Computed values

Calculations on LiO3Ta [R3c] (LiNbO3-type structure, in biaxial tension in (0001), equal strains in the plane, free along its normal) with r2SCAN (remark: the structure may change to another form before the highest stress; past the first instability in r2SCAN) yield an average in-plane true stress at 10.5% biaxial strain of 13.1 GPa, an average in-plane true stress at 11% biaxial strain of 13.0 GPa, an average in-plane true stress at 11.5% biaxial strain of 13.0 GPa, an average in-plane true stress at 12% biaxial strain of 13.2 GPa, an average in-plane true stress at 12.2% biaxial strain of 13.8 GPa and an average in-plane true stress at 12.5% biaxial strain of 14.4 GPa.
Calculations on interstitial O near the SiO2/4H-SiC interfaces on both polar faces (4.9 Å into the 4H-SiC from interface 2, the C face, (000-1), of 4H-SiC against SiO2, bonded to 1 C + 2 Si at charge +2, bonded to 3 Si at charge -2) with HSE06 (remark: one site in one model) yield a net magnetic moment (spin only) in charge state +2 of 0.00 Bohr magnetons, a nearest-neighbour distance of the O atom (O–C), q = +2 of 1.324 Å and a Q(O) from IAO analysis, charge state +2 of -0.50 e.
With r2SCAN on HSE06 geometries, we obtain for the aluminum–antimony complex (Al_Sn–Sb_Sn) in rutile O2Sn [P42/mnm] (charge +1, spin 1/2, about C1 symmetry, nucleus: Sn with 6 O at 2.06 to 2.09 Å, 3.67 Å from the atom with the most spin) a Voronoi spin population of the atom of -0.001 electrons.
Calculations on the reaction CH2CHCH2* → CH2CCH2* + H* on Pt(111) with harmonic transition-state theory on optB88-vdW//rev-vdW-DF2 (remark: the same calculation in rev-vdW-DF2 missed its lab check on barriers) yield a log10 of the forward rate coefficient in s⁻¹ at 200 °C of 5.1, a log10 of the forward rate coefficient in s⁻¹ at 300 °C of 6.5, a log10 of the forward rate coefficient in s⁻¹ at 400 °C of 7.6 and a log10 of the site-normalized backward rate constant in s⁻¹ at unit coverages, 300 °C of 7.8.